With LDA, we obtain for wurtzite AlN containing 20.8 at.% boron relative to total cations (zero pressure, single Al$_{38}$B$_{10}$N$_{48}$ SQS realization, lowest switching path found with all atoms free to move independently, 48 f.u.) (remark: not checked against measurements) a switching barrier of 90.1 meV per formula unit. With LDA, we obtain for wurtzite GaN with Y on 8.33% of the cation sites ((0001) film at +2% biaxial strain, one quasi-random Ga44Y4N48 cell, uniform polarization reversal through the layered hexagonal structure) (remark: not checked against measurements) a switching barrier of 411.0 meV per formula unit and an energy of the reversed state relative to the start, with the dopants left in place of 0.3 meV per formula unit. Calculations on Pca2₁ Hf$_{0.5}$Zr$_{0.5}$O$_{2}$ with 6.25% Si on the cation sites ((001) layer under equibiaxial strain of -3%, one Hf$_{15}$Zr$_{15}$Si$_{2}$O$_{64}$ special quasi-random cell, domain-wall-free polarization reversal through the tetragonal phase) with r²SCAN (remark: not checked against measurements) yield a switching barrier of 82.5 meV per formula unit, an energy of the reversed state relative to the start, with the dopants left in place of 20.7 meV per formula unit and a spontaneous polarization (half the charge switched along c) of 55.8 μC/cm². With HSE06 on r2SCAN+rVV10 geometries, we obtain for Y,Gd-codoped polar orthorhombic (Pca2_1) Hf$_{0.5}$Zr$_{0.5}$O$_{2}$ with Y on 3.12% and Gd on 3.12% of the cation sites and compensating vacancies on 1.56% of the O sites (zero stress, one Hf$_{15}$Zr$_{15}$YGdO$_{63}$ SQS supercell, coherent switching, oxygen moving across the cation planes, Pbcm pathway) (remark: not checked against measurements) a switching barrier of 173.7 meV per formula unit. With LDA, we obtain for polar orthorhombic (Pca21) HfO2 with Al on 6.25% of the cation sites and Ta on 6.25% of the cation sites (stress-free, one quasi-random Hf28Al2Ta2O64 cell, lowest unconstrained path found for polarization reversal in 32 formula units) (remark: not checked against measurements) a switching barrier of 42.2 meV per formula unit. With LDA, we obtain for polar orthorhombic (Pca21) ZrO2 with Ca on 3.12% of the cation sites and compensating vacancies on 1.56% of the O sites ((111) film at 0% biaxial strain, one quasi-random Zr31CaO63 cell, lowest unconstrained path found for polarization reversal in 32 formula units) (remark: not checked against measurements) a switching barrier of 21.1 meV per formula unit. With r²SCAN, we obtain for wz-AlN:Mg,Ta with 16.7% Mg and 8.33% Ta as percentages of all cation sites ((0001) thin film, 0% epitaxial strain, one Al$_{36}$Mg$_{8}$Ta$_{4}$N$_{48}$ SQS supercell, lowest unconstrained path found for ferroelectric switching of 48 f.u.) (remark: not checked against measurements) a switching barrier of 78.8 meV per formula unit. With PBEsol, we obtain for wurtzite Al$_{0.75}$Sc$_{0.25}$N containing 8.33 at.% yttrium relative to total cations ((0001) thin film, +1% epitaxial strain, one Al$_{32}$Sc$_{12}$Y$_{4}$N$_{48}$ SQS supercell, lowest unconstrained path found for ferroelectric switching of 48 f.u.) (remark: not checked against measurements) a switching barrier of 56.0 meV per formula unit. Calculations on Pca2₁ ZrO$_{2}$ with 3.12% C on the cation sites (zero pressure, single Zr$_{31}$CO$_{64}$ SQS realization, lowest switching path found with all atoms free to move independently, 32 f.u.) with HSE06 on r2SCAN+rVV10 geometries (remark: not checked against measurements) yield a switching barrier of 56.9 meV per formula unit. With PBEsol, we obtain for Pca2₁ HfO$_{2}$ with 18.8% Ce on the cation sites (zero stress, one Hf$_{26}$Ce$_{6}$O$_{64}$ SQS supercell, coherent switching path through the t-phase) (remark: not checked against measurements) a switching barrier of 34.2 meV per formula unit, an energy of the reversed state relative to the start, with the dopants left in place of 1.2 meV per formula unit and a spontaneous polarization (half the charge switched along c) of 45.1 μC/cm². Calculations on Pca2₁ HfO$_{2}$ with 3.12% Si on the cation sites (zero stress, one Hf$_{31}$SiO$_{64}$ SQS supercell, coherent switching path through the t-phase) with r2SCAN+rVV10 (remark: not checked against measurements) yield a switching barrier of 37.8 meV per formula unit, an energy of the reversed state relative to the start, with the dopants left in place of 0.2 meV per formula unit and a spontaneous polarization (half the charge switched along c) of 48.9 μC/cm². With HSE06 on r2SCAN+rVV10 geometries, we obtain for Pca2₁ Hf$_{0.5}$Zr$_{0.5}$O$_{2}$ with 6.25% Ti on the cation sites ((111) film, 0% biaxial strain, Hf$_{15}$Zr$_{15}$Ti$_{2}$O$_{64}$ SQS cell, homogeneous polarization switching via Pbcm with O crossing the cation planes) (remark: not checked against measurements) a switching barrier of 167.1 meV per formula unit.